Task: estimate the vdW-DF2 result for La₃Ni₂N₃P₂ (I4/mmm).
Answer: DOS near E_F (about ±0.2 eV) 0.322 states/eV per atom

Q: What does DFT-r2SCAN give for alpha-TiPd ([100] axis strained uniaxially by -2.4%)?
A: The DOS near E_F (about ±0.2 eV) is 1.025 states/eV per atom, the Fermi velocity averaged over the Fermi surface is 3.167 10⁵ m/s, the E_strained − E_unstrained is 4.317 meV/atom and the longitudinal stress in uniaxial tension (+) or compression (−) is -4.223 GPa.

Q: What does optPBE-vdW give for InHfTi2N4 (P2/m)?
A: The DOS near E_F (about ±0.2 eV) is 0.496 states/eV per atom.

Q: What does DFT (LDA) give for tetragonal YC2 (I4/mmm) (+5.4% shear strain between [100] and [001])?
A: The DOS near E_F (about ±0.2 eV) is 0.262 states/eV per atom and the Fermi velocity averaged over the Fermi surface is 9.109 10⁵ m/s.

Q: What does HSE12s give for ZrS (zirconium monosulfide) (P4/nmm) ([100] axis strained uniaxially by +1%)?
A: The DOS near E_F (about ±0.2 eV) is 0.508 states/eV per atom and the Fermi velocity averaged over the Fermi surface is 5.698 10⁵ m/s.

Q: What does SG4 give for CuSiP₂ (I4̄2d) ([100] axis strained uniaxially by -1.2%)?
A: The DOS near E_F (about ±0.2 eV) is 0.519 states/eV per atom, the E_strained − E_unstrained is -0.290 meV/atom and the longitudinal stress in uniaxial tension (+) or compression (−) is 0.328 GPa.

Q: What does DFT-PBEsol give for V₄IrNi₃ (R3̄m) (under an applied pressure of 1.5 GPa)?
A: The DOS near E_F (about ±0.2 eV) is 1.170 states/eV per atom, the electron spin polarization in an energy window around E_F is -17.59 % and the largest on-site spin moment is 0.423 μ_B.

Task: estimate the DFT-r2SCAN result for WGe2 (Fddd).
Answer: DOS near E_F (about ±0.2 eV) 0.434 states/eV per atom